First-principles data

## polar Pca2₁ ZrO₂ with cation-site Ga and anion-site F fractions of 12.5% and 6.25% respectively, stress-free, single Zr₂₈Ga₄O₆₀F₄ special quasirandom structure, collective polarization reversal through the nonpolar tetragonal intermediate
r2SCAN+rVV10 results
remark: this method missed its lab check; real films switch at far lower fields
intrinsic switching field from the maximum slope of the energy path, forward: 8.1 MV/cm
backward intrinsic coercive field (maximum-slope estimate from the switching path): 4.7 MV/cm

## the gas-phase dissociative ionization e⁻ + WO2(OEt)2 → WO2(OEt)⁺ + OEt + 2 e⁻
r2SCAN-D4//ωB97X-D3(BJ) results
remark: not checked against measurements; a structure keeps a stray imaginary mode
minimum energy thermochemically required for the reaction at 0 K: 13.05 eV

## the gas-phase dissociative ionization e⁻ + Rh(thd)(CO) → Rh(CO)⁺ + thd + 2 e⁻, thd: 2,2,6,6-tetramethyl-3,5-heptanedionato
r2SCAN-D4//ωB97X-D3(BJ) results
remark: not checked against measurements
minimum energy thermochemically required for the reaction at 0 K: 11.72 eV

## a-InGaZnO₄ (cooling rate 3 K/ps), O atom (bonded to 1 In and 2 Ga; 3.90 Å from the defect) at interstitial H (charge -1; as a hydroxyl; nearest metals Ga at 2.4 Å, In at 2.5 Å, Zn at 2.6 Å, In at 2.6 Å and Ga at 3.5 Å)
DFT (r2SCAN) results
remark: not checked against measurements; a learned potential made the glass; metals trap two of the electrons, and in HSE06 such forms are almost never as stable as charge +1; includes a lasting rearrangement of the glass; without the cell's charged background, about 0.2 eV higher per unit of positive charge; with the core hole its sign may differ
initial-state contribution to the O 1s binding energy shift from the average over O atoms in the defect-free film: 0.04 eV
defect-induced initial-state shift in the O 1s binding energy of the same atom: 0.12 eV

## beta-Ga₂O₃ (C2/m), fluorine-for-oxygen substitution, charge +1, on the O site with 3 Ga at 1.84 to 1.94 Å, atom: Ga with 3 O at 1.80 to 1.82 Å and 1 F at 1.93 Å, 1.9 Å from the defect
DFT (r2SCAN) results
Ga Bader charge q (ground state): 1.94 e
Δq_Bader(Ga) relative to the pristine bulk: 0.03 e

## SiFI₃(ads) → SiI₃(ads) + F(ads) on Si-terminated PtSi(011) (axes b < a < c)
r2SCAN+rVV10//rev-vdW-DF2 results
remark: not checked against measurements; a pose with a barely broken bond is lower
reaction energy for separately adsorbed reactants and products: -1.74 eV

## free-standing (100) slab of polar orthorhombic (Pca21) ZrO₂ with 6 cation layers, polar axis along c, 1 H₂O adsorbed on each surface per 26 Å² cell
HSE06 on r2SCAN+rVV10 geometries results
remark: not checked against measurements; sensitive to the arrangement of H
absolute electrostatic potential energy difference between the vacuum regions on either side of the slab: 0.00 eV
ionization energy shift with respect to the bare film (referenced to the bulk band edge, average of both faces): -0.60 eV

## Ga1 Hf2 Sb3 (P4̄m2), r2SCAN-optimized geometry
r2SCAN + Boltzmann transport with a constant mean free path results
remark: this method missed its lab check; the mean Hall coefficient's sign depends on the scattering that is assumed; so anisotropic that a polycrystal's value can lie far from the mean
ordinary RH at 295 K (H ∥ a, low-field limit, negative if electron-like): 1.25 ×10⁻¹⁰ m³/C
weak-field ordinary Hall constant at 295 K for a c-axis field (positive if hole-like): 2.24 ×10⁻¹⁰ m³/C
direction-averaged ordinary low-field Hall coefficient RH at 295 K (negative for electrons): 1.58 ×10⁻¹⁰ m³/C

## amorphous 2:1:1 indium-gallium-zinc oxide, Zn atom (bonded to 5 O; to 4 O without the defect; 3.50 Å from the defect) at an O vacancy (charge 0; the missing O was bonded to 4 In; nearest metals In at 1.9 Å, In at 2.2 Å, In at 2.6 Å, In at 2.7 Å and Zn at 3.2 Å)
DFT (r2SCAN) results
remark: not checked against measurements; a learned potential made the glass; with the core hole its sign may differ
initial-state contribution to the Zn 1s binding energy shift from the average over Zn atoms in the defect-free film: -0.11 eV
defect-induced initial-state shift in the Zn 1s binding energy of the same atom: 0.12 eV

## gaseous InCl2(PH3), name: dichloro(phosphine)indium
ωB97M-V//ωB97X-D3(BJ) results
In 5s weight in the hole orbital created by vertical ionization: 40 %
Cl 3p weight in the hole orbital created by vertical ionization: 26 %
In 5p weight in the hole orbital created by vertical ionization: 21 %
proportion of the orbital vacated on vertical ionisation lying outside the occupied shells of the free atoms: 6 %
RMS radius of the orbital vacated by vertical ionization: 2.1 Å

## tetragonal rutile SnO₂, complex formed by a vacant tin site and interstitial hydrogen, charge -3, C1 but nearly Cs symmetry, atom: the defect's H, with 1 O as neighbours
DFT (r2SCAN) results
remark: further local modes may be missing
Einstein frequency along the stiffest axis (all other atoms fixed): 3395 cm-1
ν̃_E (intermediate-stiffness axis, all other atoms fixed): 1049 cm-1
Einstein wavenumber along the softest principal axis (all other atoms fixed): 322 cm-1

## a (110) superlattice of rutile TiO2 and HfO2, 2 and 1 cation planes in turn, stress-free, space group P-1, the ideal rutile cell's axes a ≤ b, single domain at 0 K and fixed strain
DFT (PBEsol) results
remark: the same calculation in r2SCAN+rVV10 missed its lab check; the rutile cell can't hold a distortion that may lower it; undoped rutile TiO2 comes out much too soft
avg. static dielectric constant κ: 73.5
total (electronic + ionic) out-of-plane dielectric constant: 65.8
static dielectric constant along a: 46.5
zero-frequency dielectric constant for E ∥ b: 48.6
εc(0): 125

## Cu (Fm3̄m), freestanding (110) thin film (t = 0.76 nm), slab of 6 atomic layers, ordered Cl adlayer (5.5 atoms/nm²) on the top surface
PBEsol on rescaled r2SCAN geometries results
DOS at EF per conductor atom: 0.327 states/(eV atom)

## Sc-doped wurtzite AlN with Sc on 41.7% of cation sites, (0001) film, equibiaxial strain -2%, one SQS realization, cell contents Al₂₈Sc₂₀N₄₈
DFT-LDA results
remark: the same calculation in r2SCAN+rVV10 missed its lab check
basal-plane high-frequency permittivity ε∞,11, 3 ∥ c: 5.54
high-frequency dielectric constant parallel to the c axis: 5.82

## near-interface Si dangling bond backed by three Si, HfSiO₄ on Si(001), 0.6 Å into the Si from interface 1, the upper (001) face of Si against HfSiO4, total charge 0, reaction: Si• + HF → Si-F + H
HISS results
remark: one path at one site in one model; the released atom ends up bonded, not free; more than one step, with one saddle converged; not checked against measurements
transition-state energy, ETS, with the bare neutral dangling bond and HF in the gas phase as the energy zero: 0.95 eV

## capture of a free electron by vapor-phase CuCl(CO) with dissociation to CuCl⁻ + CO
ωB97M-V//ωB97X-D3(BJ) results
remark: not checked against measurements
minimum energy thermochemically required for the reaction at 0 K: 0.32 eV

## alpha-cristobalite SiO₂ (101) surface carrying 4.9 × 10¹⁴ single silanols/cm², band of the Si-O stretch of OH bonded to Mo and Si (mixed with the motion of the slab's own bonds; one mode per cell) at the reacting site after the step Mo(CO)6 → Mo(CO)5* + CO, cell area 1.6 nm²
rev-vdW-DF2 results
remark: such values missed their lab check in r2SCAN+rVV10; the product may have lower forms
harmonic frequency: 856 cm-1

## In_4/ZrN(100) (clean surface), most favorable lying-down configuration
r2SCAN+rVV10 results
smallest In-In separation within the cluster: 3.23 Å
nearest-neighbour distance to surface N: 2.41 Å
cluster charge by Bader (QTAIM) partitioning: -0.81 e
total Hirshfeld spin moment of the cluster: 0.0 μB
adhesion energy relative to the free cluster frozen in its supported geometry (positive = bound): 7.03 eV

## periclase (MgO), interstitial palladium
hybrid DFT (HSE06) results
remark: a lower state may be missing; less sure for a partly filled d or f shell; the host's gap may be too narrow; this method missed its lab check
(2+/+) level relative to the valence band maximum: 2.04 eV
(2+/+) level's depth below the conduction band minimum: 4.50 eV
(+/0) level relative to the valence band maximum: 3.03 eV
(+/0) level's depth below the conduction band minimum: 3.51 eV

## the reaction CHCH2CCCHCHC* → CHCHCCCHCHC* + H* on Ir(211)
RPBE//rev-vdW-DF2 results
transition-state energy relative to the adsorbed reactant: 0.73 eV

## gaseous WOCl4 in the saturated vapor over solid WOCl4, chain structure, space group I4, 1 formula unit per primitive cell
r2SCAN-D4//rev-vdW-DF2 results
remark: the same calculation in rev-vdW-DF2 missed its lab check on differences between like compounds; melting and decomposition are ignored
molar fraction at a saturation vapour pressure of 1 Torr: 1

## 1,3-dimethylimidazol-2-ylidene adsorbed on bare monoclinic WO3(001), molecular adsorbate, areal density 0.92 nm⁻²
r2SCAN+rVV10 results
remark: a self-trapped state could be lower; the gap nearly closes, so it's sensitive to the cell and method
energy of adsorption, negative when adsorption is favorable: -3.07 eV

## ordered Hf₀.₅Zr₀.₅O₂ (Pc), nitrogen-for-oxygen substitution, polar orthorhombic phase, Hf and Zr in alternate (001) planes, charge 0, spin 1/2, on the O site with 2 Hf and 1 Zr at a mean 2.11 Å, about C1 symmetry, nucleus: Hf with 1 N at 2.10 Å and 6 O at 2.11 to 2.24 Å, 2.1 Å from the atom with the most spin
PBEsol on HSE06 geometries results
remark: this charge is never the stable one; the isotropic part lacks core polarization
Hf-177 isotropic HFCC: -21.9 MHz
¹⁷⁷Hf anisotropic hyperfine parameter b (A∥ = a + 2b): 0.46 MHz

## atomic nitrogen on bare m-HfO₂(1̄11), coverage of 0.76 nm⁻²
rev-vdW-DF2//r2SCAN+rVV10 results
remark: not checked against measurements; a bond of the surface opens
energy of adsorption, negative when adsorption is favorable: -2.31 eV
energy of adsorption from half an isolated N₂ molecule: 2.84 eV